Computed values

Task: estimate the BEEF-vdW on rev-vdW-DF2 geometries result for an ordered monolayer of the carboxylic acid C19H38O2 (R-COOH → RCOO* + ½ H2, R = octadecyl) on (110) face of bare molybdenum (molecular coverage 4.77 nm⁻², 1 per periodic cell) (remark: this kind of calculation missed its lab check; such changes were mostly too negative; a carboxylate has bent over, and binds through its carbon too).
Answer: change in work function on coating -0.72 eV

Q: What does RPBE on rescaled r²SCAN geometries give for an extra F atom in amorphous Mo2C (mean over cells, without zero-point energy) (remark: not checked against measurements; a most stable site has a host atom moved to another place, and a lower one may have been missed; a site's energy may be too low, if the glass itself settled; a learned potential made the glass)?
A: The solution energy at the most stable site (per atom, from F2 gas) is -1.22 eV.

Q: What does r²SCAN+rVV10 give for the reaction Si-O + H2O → Si-OH + H-O of one molecule with one Si-O bond in SiO₂ (amorphous, low density) (single typical site: bond length 1.61 Å, Si under attack with 4 O neighbors, departing O with 2 Si neighbors and a bond angle of 146°) (remark: the glass is a bond-switching model)?
A: The calculated gap of the cell at Γ (before the molecule comes) is 6.31 eV, the calculated gap of the cell at Γ (with the molecule beside it, before it reacts) is 5.65 eV, the calculated gap of the cell at Γ (at the transition state) is 5.75 eV and the calculated gap of the cell at Γ (in the product) is 6.24 eV.

Task: estimate the rev-vdW-DF2 result for a single antimony atom supported on bare α-Al₂O₃(0001) (without surface reaction) (remark: the same calculation in r2SCAN+rVV10 missed its lab check).
Answer: binding energy against the free atom (positive if bound) 1.23 eV

Task: estimate the r²SCAN result for a Zn atom (neighbours O at 1.97, 1.97, 1.97 and 1.99 Å; nearest metal Ga at 2.95 Å; 2.4 Å from the defect) at interstitial H (charge +1; as a hydroxyl; nearest metals Ga at 2.3 Å, Zn at 2.4 Å, Zn at 2.6 Å, In at 2.8 Å and In at 2.8 Å) in amorphous-phase InGaZnO₄ (remark: not checked against measurements; a learned potential made the glass; includes a lasting rearrangement of the glass; without the cell's charged background, about 0.2 eV higher per unit of positive charge; with the core hole its sign may differ).
Answer: initial-state Zn 1s binding-energy shift (relative to its element's mean in the defect-free film) -0.14 eV and initial-state Zn 1s binding-energy shift (relative to the same atom without the defect) -0.88 eV

Task: estimate the r²SCAN+rVV10 result for an unsupported (111) nanosheet comprising 5 cationic layers of orthorhombic Pca21-ZrO₂ (c as polar axis, positive polar surface decorated with F⁻ and negative one with H⁺, areal density 1 per 46 Å² each) (remark: not checked against measurements; sensitive to the arrangement of H; the k-mesh can miss a band edge).
Answer: electron affinity (from the bulk band edge, polarization's positive face) 3.20 eV and electron affinity (from the bulk band edge, polarization's negative face) 2.07 eV

Q: What does LDA on r²SCAN+rVV10 geometries give for 180° domain wall on (010) in ferroelectric orthorhombic Pca2_1 ZrO₂ with Al substituted for Zr at the wall (tetragonal order retained and polar layers in registry across the DW, defect charge -1, site (0, 0, 0) of the nonpolar reference cell, 1 defect/54 Å² of DW, DW propagation by intra-tetrahedral O displacement) (remark: not checked against measurements; the wall slides freely from some places; uncorrected for its images' field, which can attract the wall)?
A: The barrier for the wall to step through the defect (easier direction) is 0.090 eV, the barrier for the wall to step through the defect (harder direction) is 0.234 eV, the highest overall climb for the wall to pass the defect (easier direction) is 0.571 eV and the highest overall climb for the wall to pass the defect (harder direction) is 0.571 eV.

Q: What does DD-RSH-CAM give for a F_{O} center in sinoite (Si₂ON₂) (remark: this charge state isn't settled)?
A: The distance from the F atom to its nearest neighbour, Si (charge -2) is 1.74 Å, the displacement of the F atom from the lattice site (charge -2) is 1.61 Å, the distance from the F atom to its nearest neighbour, Si (charge -4) is 1.73 Å and the displacement of the F atom from the lattice site (charge -4) is 1.61 Å.

Task: estimate the B2GP-PLYP-D3(BJ)//ωB97X-D3(BJ) result for the process CHClI(g) + e⁻ → CHCl(g) + I⁺(g) + 2e⁻ (remark: not checked against measurements; a ground state's spin is unsure).
Answer: thermochemical threshold energy at 0 K 12.69 eV

Task: estimate the r²SCAN+rVV10 result for a tetragonal P4mm BaTiO₃(001) slab between two Ir-terminated IrAl(001) contacts held at the same potential (abrupt interfaces, CsCl-type IrAl strained to match a single-domain, BaO-terminated film of 17 cation planes) (remark: not checked against measurements; the electrode is strained by up to 6.2%; carriers spilled into the film in r2SCAN+rVV10, so barriers and fields reflect a pinned band edge, not the interface).
Answer: out-of-plane polarization in the film's middle as a share of the bulk's 121 %

Task: estimate the r²SCAN+rVV10 result for the polar Pca2₁ phase of HfO₂ with 3.12 cat.% Mg and compensating vacancies on 1.56% of O sites ((111) film, biaxial strain ε = +1%, one quasi-random cation arrangement in a Hf₃₁MgO₆₃ cell).
Answer: density 10.166 g/cm³ and effective polar phonon frequency 298 cm-1

Task: estimate the r²SCAN+rVV10//rev-vdW-DF2 result for NHN* → NH* + N* on Ir(111) (remark: the same calculation in rev-vdW-DF2 missed its lab check).
Answer: activation barrier from the adsorbed reactant 1.25 eV

Task: estimate the r²SCAN result for interstitial H in amorphous Ga-Zn oxide (Ga:Zn = 5:1) (174-atom sample no. 3) (remark: a learned potential made the glass; not checked against measurements; the RPA puts such levels lower in energy).
Answer: transition level below conduction band (+1/-1, between each charge's most stable site, counting only the hydride at -1) -0.44 eV and transition level below conduction band (+1/-1, between each charge's most stable site) -0.44 eV

Task: estimate the r²SCAN result for B_{Si}-Te_{Si} in diamond cubic Si (Fd3̄m, no. 227) (charge-state-specific ground-state geometry).
Answer: relaxation volume (charge 0) -4.5 Å³, slope of the formation energy with tensile biaxial strain in the (001) plane (charge 0) 34 meV/%, slope of the formation energy with tensile strain under uniaxial stress along [110] (charge 0, minimum over orientations) 9 meV/% and slope of the formation energy with tensile strain under uniaxial stress along [110] (charge 0, maximum over orientations) 23 meV/%

Q: What does transition-state theory on CCSD(T)//PBE0-D3(BJ) give for the gas-phase reaction SbF3 + NH3 → SbF2(NH2) + HF (remark: not checked against measurements; the saddle lies below the separated products; the barrier from the reactants' complex may be much higher)?
A: The log10 of the rate per molecule in s⁻¹ under 100 Pa of the co-reactant (200 °C) is -1.1, the log10 of the rate per molecule in s⁻¹ under 100 Pa of the co-reactant (300 °C) is -0.4 and the log10 of the rate per molecule in s⁻¹ under 100 Pa of the co-reactant (400 °C) is 0.1.

Task: estimate the a collision-limit estimate on ωB97M(2)//PBE0-D3(BJ) result for the gas-phase reaction [YF3]2 → 2 YF3 (remark: not checked against measurements).
Answer: log10 of an upper bound on the high-pressure rate constant in s⁻¹ (200 °C) -9.8, log10 of an upper bound on the high-pressure rate constant in s⁻¹ (300 °C) -4.9 and log10 of an upper bound on the high-pressure rate constant in s⁻¹ (400 °C) -1.5